Formula & System & Method & Remark & H/D isotope effect on diffusivity (D$_H$/D$_D$) at 100 °C & H/D isotope effect on diffusivity (D$_H$/D$_D$) at 200 °C & H/D isotope effect on diffusivity (D$_H$/D$_D$) at 300 °C & H/D isotope effect on diffusivity (D$_H$/D$_D$) at 400 °C \\
\hline
interstitial H in a-InGaZnO$_4$ cooled at a rate of 270 K ps⁻¹ & 168-atom sample no. 7 & r2SCAN + transition-state theory & a learned potential made the glass; not checked against measurements & 1.8 & 1.6 & 1.6 & 1.5 \\
interstitial H in amorphous In-Ga-Zn oxide (In:Ga:Zn = 1:1:2) & 162-atom sample no. 8 & r2SCAN + transition-state theory & a learned potential made the glass; not checked against measurements & 1.5 & 1.4 & 1.3 & 1.3 \\
H interstitial in amorphous In-Ga-Zn-O (In:Ga:Zn = 3:1:1) & 168-atom sample no. 1 & r2SCAN + transition-state theory & a learned potential made the glass; not checked against measurements & 2.0 & 1.9 & 1.7 & 1.6 \\
H interstitial in amorphous In-Ga-Zn-O (In:Ga:Zn = 2:3:1) & 174-atom sample no. 6 & r2SCAN + transition-state theory & a learned potential made the glass; not checked against measurements & 3.8 & 2.9 & 2.4 & 2.1 \\
H interstitial in amorphous In-Ga-Zn-O (In:Ga:Zn = 3:1:2) & 168-atom sample no. 6 & r2SCAN + transition-state theory & a learned potential made the glass; not checked against measurements & 1.2 & 1.2 & 1.2 & 1.2 \\
H interstitial in amorphous In-Ga-Zn-O (In:Ga:Zn = 4:2:3) & 168-atom sample no. 5 & r2SCAN + transition-state theory & a learned potential made the glass; not checked against measurements & 2.3 & 1.9 & 1.7 & 1.6 \\
hydrogen interstitial (H_i) in amorphous Ga$_2$O$_3$ & 180-atom sample no. 3 & r2SCAN + transition-state theory & a learned potential made the glass; not checked against measurements & 2.6 & 1.9 & 1.6 & 1.5 \\
H interstitial in amorphous In-Ga-Zn-O (In:Ga:Zn = 5:1:3) & 168-atom sample no. 3 & r2SCAN + transition-state theory & a learned potential made the glass; not checked against measurements & 3.6 & 2.8 & 2.4 & 2.1 \\